Simulation summary

When the etch step *Hf + *OH + HF(g) + HF(g) → *Hf-F + HF(g) + H2O(g) (HF turning OH into H2O, with a second HF as the proton's relay) on amorphous HfO2 with 6.7 OH per nm² (1.19 nm² cell) is calculated with HSE06-D3(BJ)//r2SCAN+rVV10 (remark: not checked against measurements; a better way to the gas may need less; no saddle was found; one patch of a glass that a learned potential made; the barrier from the intact adsorbed state is unknown), the Ea,overall (largest rise from any state to a later one, incl. desorption) is 1.87 eV.
We ran BEEF-vdW on rescaled rev-vdW-DF2 geometries on inward diffusion of O at the Al/Ru-terminated RuAl(110) surface (the most weakly bound atom of an adsorbed layer of 10.5 O atoms/nm² (8 per cell), with the others left on the surface, from its most stable site up to 2.15 Å deep to that 2.15 to 4.3 Å deep) (remark: not checked against measurements) and found that its Ea (overall, without ZPE) is 1.83 eV.